First-principles data

At the transition-state theory on r²SCAN+rVV10 level, HfCl4 adsorbed on a full inhibitor layer of butanethiol (bound by BuSH + OH* → C4H9S* + H2O; 4.1 per nm²) on a-MoO3 with 4.1 OH/nm² (Mo native oxide model) (1.46 nm² slab cell, gas phase at 10 Pa) (remark: not checked against measurements; one patch of a glass that a learned potential made; with estimated vibrations) shows a log10 of the equilibrium fractional coverage of the molecular (non-dissociated) precursor state at 250 °C, ignoring its reactions of -8.4.